First-principles data

alpha-Al$_{2}$O$_{3}$, complex formed by a N substitutional on O and a N substitutional on O, charge -1, spin 1/2, about C1 symmetry, nucleus: Al with 2 N at 1.84 to 1.99 Å and 4 O at 1.87 to 2.09 Å, 1.99 Å from the atom with the most spin
functional: HSE06
remark: the sign means little, as η is near 1
e²qQ/h of ²⁷Al: -9.26 MHz
EFG asymmetry parameter η: 0.94

wurtzite AlN, native N interstitial, charge +1, spin 1, about Cs symmetry, nucleus: Al with 4 N at 1.90 to 1.91 Å, 2.77 Å from the atom with the most spin
functional: r2SCAN on HSE06 geometries
e²qQ/h of ²⁷Al: 1.10 MHz
Voronoi atomic spin population ρ: 0.002 electrons

quartz (SiO$_{2}$) (P3$_{2}$21, trigonal), Al substitutional on Si, charge +1, spin 1, about C2 symmetry, nucleus: Al with 4 O at 1.67 to 1.80 Å, part of the defect, 1.8 Å from the atom with the most spin
functional: r2SCAN on HSE06 geometries
remark: HSE06, which gave the structure, may spread the hole too far
e²qQ/h of ²⁷Al: -13.5 MHz
Voronoi atomic spin population ρ: -0.021 electrons

diamond cubic Si (Fd$\bar{3}$m, cubic), complex formed by a Co interstitial defect and a substitutional Al dopant, charge 0, spin 1, about C3v symmetry, nucleus: Al with 4 Si at 2.38 to 2.47 Å and 1 Co at 2.42 Å, part of the defect, 2.42 Å from the atom with the most spin
functional: HSE06
e²qQ/h of ²⁷Al: -10.6 MHz
EFG asymmetry parameter η: 0.00
Voronoi atomic spin population ρ: 0.046 electrons
N$_{s}$↑ − N$_{s}$↓ in the atom's PAW sphere: 0.001 electrons
atomic p spin population ρ$_{p}$ (PAW sphere): 0.018 electrons
N$_{d}$↑ − N$_{d}$↓ in the atom's PAW sphere: -0.002 electrons